DFT results

Task: estimate the r2SCAN result for a C interstitial (Cᵢ) in 4H-carborundum (space group P6₃mc) (4H polytype, charge -2, C1 symmetry, local vibrational mode: the highest of 2, an asymmetric C-C-Si stretch).
Answer: harmonic isotope shift ν(¹³C) − ν(¹²C) for substitution of the defect C atom -33.8 cm-1 and ¹²C→¹³C isotope shift of the harmonic frequency for one C atom 1.47 Å from the defect's C -13.9 cm-1

Task: estimate the r2SCAN result for a B–vacancy defect pair (B_Ga–V_Ga) in wurtzite gallium mononitride (charge -3, C1 symmetry, local vibrational mode: the 2nd highest of 6 found about its light atoms, in a phonon gap) (remark: its lab check passed, but had no case like this; the defect has a further local mode, which wasn't calculated; further local modes may be missing).
Answer: Δω_harm (¹¹B→¹⁰B at defect B) 3.3 cm-1